Simulation summary

hydroxyl-terminated α-Al2O3(0001) at a bridging OH coverage of 15.3 nm⁻², Al atom (bonded to 3 C, and to O of the surface) of intact adsorbed AlMe3, coverage = 0.73/nm2 by PBEsol ΔSCF on r²SCAN+rVV10 geometries (remark: not checked against measurements) → core-level Al 2p3/2 binding-energy shift (relative to Al bonded to 3 C in gaseous AlMe3) -2.51 eV